B3LYP-D4/C-PCM gives the second transition state for cleavage of the Si-N bond in the silicon nitride cluster model Si(NH₂)₃-NHSi(OH)₃ by aqueous OH⁻ (3 further explicit waters, etchant at 1 mol/L, associative path; at this point: 2 H transfers) a Si-N distance (bond to the leaving group) of 1.765 Å and a magnitude of the imaginary frequency of 924 cm-1. ωB97X-D3(BJ) predicts that the reactant complex of the gas-phase reaction Si(CH3)3(NHSi(CH3)3) + Si(NH2)4 → Si(CH3)3(NH2) + Si(CH3)3(NHSi(NH2)3) (singlet; second reactant: a molecular model of an amino group; surface modeled: silicon nitride) has a Si-N distance (longer bond that the reaction forms) of 3.86 Å and a Si-N Mayer bond order (longer bond that the reaction forms) of 0.00. B3LYP-D4/C-PCM predicts that the third intermediate in the aqueous cleavage of the Si-N bond of Si(OH)3-N(SiH3)2 (a cluster model of silicon nitride) by two HF (3 further explicit waters, etchant at 1 mol/L, its parts already together, associative path; at this point: adduct) has a Si-N distance (bond to the leaving group) of 1.992 Å, a Si-F distance (new bond) of 1.632 Å and an angle between the new bond and the bond to the leaving group of 88 degrees. B3LYP-D4/C-PCM predicts that the intermediate in the aqueous cleavage of the Si-N bond of Si(OH)3-NH2 (a cluster model of silicon nitride) by water (helped by acetic acid) (3 further explicit waters, etchant at 1 mol/L, associative path; at this point: adduct) has a Si-N distance (bond to the leaving group) of 1.992 Å. B3LYP-D4/C-PCM predicts that the second transition state in the aqueous cleavage of the Si-N bond of Si(OH)2-NH in the ring Si(OH)2NH(SiH2NH) (a cluster model of silicon nitride) by OH⁻ (3 further explicit waters, etchant at 1 mol/L, associative path; at this point: Si-N breaks and 2 H transfers) has a Si-N distance (bond to the leaving group) of 2.019 Å and a magnitude of the imaginary frequency of 872 cm-1. B3LYP-D4/C-PCM predicts that the first transition state in the aqueous cleavage of the Si-N bond of Si(NH2)3-NH2 (a cluster model of silicon nitride) by OH⁻ (3 further explicit waters, etchant at 1 mol/L, associative path; at this point: Si-O forms) has a Si-N distance (bond to the leaving group) of 1.754 Å, a magnitude of the imaginary frequency of 158 cm-1, a Si-O distance (forming bond) of 2.452 Å and an angle between the forming bond and the bond to the leaving group of 79 degrees. B3LYP-D4/C-PCM gives the first TS on the Si-N cleavage pathway for NH₂O⁻ attack on the silicon nitride model cluster Si(OH)₃-NHSiH₃ (solvent: water) (3 further explicit waters, etchant at 1 mol/L, associative path; at this point: Si-O forms) a Si-N distance (bond to the leaving group) of 1.722 Å, a magnitude of the imaginary frequency of 147 cm-1, a Si-O distance (forming bond) of 2.360 Å and an angle between the forming bond and the bond to the leaving group of 82 degrees. ωB97X-D3(BJ) gives the gas-phase reaction Si(CH3)3(N(CH3)2) + cyclo[CH2SiH2CH2SiH2] → Si(CH3)3(CH2SiH2CH2SiH2N(CH3)2) (second reactant: a molecular model of a carbosilane ring of two Si; surface modeled: a low-k organosilicate) a Si-N distance (broken bond, in the product) of 4.54 Å and a Si-N Mayer bond order (broken bond, in the product) of 0.00. B3LYP-D4/C-PCM gives the intermediate in the aqueous cleavage of the Si-N bond of Si(NH2)3-NHSiH3 (a cluster model of silicon nitride) by water (helped by NH3) (3 further explicit waters, etchant at 1 mol/L, associative path; at this point: adduct) a Si-N distance (bond to the leaving group) of 1.770 Å, a Si-O distance (new bond) of 1.859 Å and an angle between the new bond and the bond to the leaving group of 89 degrees. B3LYP-D4/C-PCM gives the first transition state in the aqueous cleavage of the Si-N bond of Si(OH)3-NH2 (a cluster model of silicon nitride) by water (no further explicit waters, etchant at 1 mol/L, associative path; at this point: Si-O forms and H transfer) a Si-N distance (bond to the leaving group) of 1.851 Å, a magnitude of the imaginary frequency of 781 cm-1, a Si-O distance (forming bond) of 2.479 Å and an angle between the forming bond and the bond to the leaving group of 169 degrees. B3LYP-D4/C-PCM predicts that intermediate 1 for H₃PO₄-assisted Si-N hydrolysis of Si(NH₂)₃-N(SiH₃)₂ (Si3N4 cluster model) in water (3 further explicit waters, etchant at 1 mol/L, associative path; at this point: adduct) has a Si-N distance (bond to the leaving group) of 1.757 Å, a Si-O distance (new bond) of 1.877 Å and an angle between the new bond and the bond to the leaving group of 93 degrees. B3LYP-D4/C-PCM gives the second transition state in the aqueous cleavage of the Si-N bond of Si(NH2)F2-NHSiH3 (a cluster model of silicon nitride) by water (3 further explicit waters, in pure water, associative path; at this point: H transfer) a Si-N distance (bond to the leaving group) of 1.730 Å and a magnitude of the imaginary frequency of 164 cm-1. B3LYP-D4/C-PCM gives the fourth transition state in the aqueous cleavage of the Si-N bond of Si(OSiH3)3-NHSiH3 (a cluster model of silicon oxynitride) by water (3 further explicit waters, in pure water, associative path; at this point: Si-N breaks) a Si-N distance (bond to the leaving group) of 2.468 Å and a magnitude of the imaginary frequency of 118 cm-1. B3LYP-D4/C-PCM predicts that the sixth transition state in the aqueous cleavage of the Si-N bond of Si(NHSiH3)2F-NHSiH3 (a cluster model of silicon nitride) by water (helped by H2SO4) (3 further explicit waters, etchant at 1 mol/L, its parts already together, associative path; at this point: Si-N breaks) has a Si-N distance (bond to the leaving group) of 2.623 Å and a magnitude of the imaginary frequency of 102 cm-1. B3LYP-D4/C-PCM predicts that the first intermediate in the aqueous cleavage of the Si-N bond of Si(NH2)3-NHSi(CH3)3 (a cluster model of SiCN) by water (3 further explicit waters, in pure water, associative path; at this point: adduct) has a Si-N distance (bond to the leaving group) of 1.741 Å, a Si-O distance (new bond) of 1.748 Å and an angle between the new bond and the bond to the leaving group of 97 degrees. PBE0-D3(BJ) predicts that gaseous Si(NMe2)3(O2CH) has a Si-N distance (centre to ligand) of 1.699 Å, a shortest Si-O distance (centre to ligand) of 1.712 Å, a longest Si-O distance (centre to ligand) of 3.089 Å, an intrinsic atomic orbital charge on the central Si of 1.56 e and a Bader charge on the central Si of 3.18 e. ωB97X-D3(BJ) predicts that the bimolecular gas-phase exchange SiH₃N(CH₃)₂ + SiH₂Cl₂ → SiH₃Cl + SiH₂ClN(CH₃)₂ has a Si-N distance (reacting bond in the first reactant) of 1.72 Å, a Si-N Mayer bond order (reacting bond in the first reactant) of 1.11, a Hirshfeld charge on the Si in the first reactant of 0.34 e, a Si-Cl distance (reacting bond in the second reactant) of 2.04 Å, a Si-Cl Mayer bond order (reacting bond in the second reactant) of 1.18 and a Hirshfeld charge on the Si in the second reactant of 0.35 e. B3LYP-D4/C-PCM predicts that the first intermediate in the aqueous cleavage of the Si-N bond of Si(NH2)3-NHSi(CH3)3 (a cluster model of SiCN) by acid hydrolysis with H3O⁺ (3 further explicit waters, etchant at 1 mol/L, associative path; at this point: adduct) has a Si-N distance (bond to the leaving group) of 1.749 Å, a Si-O distance (new bond) of 1.921 Å and an angle between the new bond and the bond to the leaving group of 91 degrees. B3LYP-D4/C-PCM gives the third transition state in the aqueous cleavage of the Si-N bond of Si(NH2)2F-NHSiH3 (a cluster model of silicon nitride) by water (6 further explicit waters, in pure water, associative path; at this point: 2 H transfers) a Si-N distance (bond to the leaving group) of 1.720 Å and a magnitude of the imaginary frequency of 488 cm-1. B3LYP-D4/C-PCM predicts that the second intermediate in the aqueous cleavage of the Si-N bond of Si(NH2)2F-NH2 (a cluster model of silicon nitride) by acid hydrolysis with H3O⁺ (3 further explicit waters, etchant at 1 mol/L, associative path; at this point: adduct) has a Si-N distance (bond to the leaving group) of 1.958 Å, a Si-O distance (new bond) of 1.851 Å and an angle between the new bond and the bond to the leaving group of 175 degrees. B3LYP-D4/C-PCM predicts that the first transition state in the aqueous cleavage of the Si-N bond of Si(NHSiH3)3-NH2 (a cluster model of silicon nitride) by two HF (3 further explicit waters, etchant at 1 mol/L, its parts already together, associative path; at this point: Si-F forms) has a Si-N distance (bond to the leaving group) of 1.863 Å, a magnitude of the imaginary frequency of 98 cm-1, a Si-F distance (forming bond) of 2.311 Å and an angle between the forming bond and the bond to the leaving group of 75 degrees. ωB97X-D3(BJ) predicts that the transition state of the gas-phase reaction HN(CH3)2 + SiF(OSiH3)3 → HF + Si(OSiH3)3(N(CH3)2) (singlet path; second reactant: a molecular model of a fluoride; surface modeled: silica) has a Si-N distance (forming bond) of 1.82 Å and a Si-N Mayer bond order (forming bond) of 0.88. B3LYP-D4/C-PCM predicts that intermediate 2 of Si(OH)₃-NH₂ + H2O (Si–N scission, H₂SO₄-assisted, aqueous, silicon nitride cluster model) (3 further explicit waters, etchant at 1 mol/L, its parts already together, associative path; at this point: adduct) has a Si-N distance (bond to the leaving group) of 1.985 Å. B3LYP-D4/C-PCM gives the third intermediate in the aqueous cleavage of the Si-N bond of Si(NHSiH3)2(OH)-NHSiH3 (a cluster model of silicon nitride) by water (helped by H2SO4) (3 further explicit waters, etchant at 1 mol/L, its parts already together, associative path; at this point: adduct) a Si-N distance (bond to the leaving group) of 2.025 Å.